{"compound": "SrNb8O14", "space_group": "Pbam", "system": "interstitial Br", "method": "r2SCAN meta-GGA", "remark": "may include the filling of a band", "binding energy of one added Br atom [eV]": -4.31}
{"compound": "hexagonal BMg3N3", "system": "Br at an interstitial site", "method": "r2SCAN meta-GGA", "remark": "with the framework broken", "binding energy of one added Br atom [eV]": -2.98}
{"compound": "barium niobium oxide Ba2Nb5O9", "space_group": "P4/mmm, tetragonal", "system": "Br at an interstitial site", "method": "r2SCAN meta-GGA", "remark": "with one O atom pushed out of its site, with the framework broken", "binding energy of one added Br atom [eV]": -2.72}
{"compound": "As4Sc5Te", "space_group": "Immm, orthorhombic", "system": "Br at an interstitial site", "method": "r2SCAN meta-GGA", "remark": "with the framework broken", "binding energy of one added Br atom [eV]": -2.96}
{"compound": "BaNiO2", "space_group": "Cmcm", "system": "interstitial Br", "method": "r2SCAN+U", "remark": "for that concentration alone", "binding energy of one added Br atom [eV]": -1.18}
{"compound": "manganese iron silicide MnFe4Si3", "space_group": "Amm2, orthorhombic", "system": "Br at an interstitial site", "method": "r2SCAN meta-GGA", "binding energy of one added Br atom [eV]": -4.65, "volume that one added Br atom takes up [Å³]": 19.9, "change of the cell's net moment with one Br atom added [μB]": -2.27}
{"compound": "CHf4O", "space_group": "P2_1/c, monoclinic", "system": "Br at an interstitial site", "method": "r2SCAN meta-GGA", "binding energy of one added Br atom [eV]": -2.49, "volume that one added Br atom takes up [Å³]": 17.7, "change of the cell's net moment with one Br atom added [μB]": 0.00}
{"compound": "Ba2Sc2O5", "space_group": "Pbam", "system": "interstitial Br", "method": "r2SCAN meta-GGA", "remark": "with one O atom pushed out of its site, with the framework broken", "binding energy of one added Br atom [eV]": -1.85}
{"compound": "cobalt nickel silicide CoNi3Si4", "space_group": "P2_1/m, monoclinic", "system": "Br at an interstitial site", "method": "r2SCAN meta-GGA", "remark": "with the framework broken", "binding energy of one added Br atom [eV]": -5.68}
{"compound": "MgHf3N4", "space_group": "Pm-3m", "system": "interstitial Br", "method": "r2SCAN meta-GGA", "remark": "with the framework broken", "binding energy of one added Br atom [eV]": -9.49}
{"compound": "Co8Ga", "space_group": "I4/mmm", "system": "interstitial Br", "method": "r2SCAN meta-GGA", "remark": "with the framework broken", "binding energy of one added Br atom [eV]": -6.56}
{"compound": "inverse spinel O4SnZn2", "space_group": "Imma, orthorhombic", "system": "Br at an interstitial site", "method": "r2SCAN meta-GGA", "remark": "may include the filling of a band, with the framework broken", "binding energy of one added Br atom [eV]": -5.06}